compound & space group & system & functional & result \\
\hline
TiNi2In & P4/mmm, tetragonal & - & r²SCAN & mean density of states in a window of roughly ±0.2 eV centred on E_F 0.554 states/eV per atom; average Fermi velocity 3.535 10⁵ m/s \\
NiRu6Al & P4/mmm, tetragonal & fixed NiCu6Al cell & r2SCAN+rVV10 & mean density of states in a window of roughly ±0.2 eV centred on E_F 1.027 states/eV per atom \\
Ca4AgPd3Zn2 & C2, monoclinic & - & GGA-PBEsol & mean density of states in a window of roughly ±0.2 eV centred on E_F 0.435 states/eV per atom; G_VRH 27.68 GPa; Hill Young's modulus E_H 72.74 GPa; Poisson's ratio (Hill) 0.314; polycrystalline longitudinal elastic wave velocity v_l 4.263 km s⁻¹; transverse wave speed c_T in a polycrystalline solid 2.220 km s⁻¹ \\
Ga2AlNAs2 & P-3m1, trigonal & fixed In2AlNAs2 cell & r²SCAN & mean density of states in a window of roughly ±0.2 eV centred on E_F 0.386 states/eV per atom \\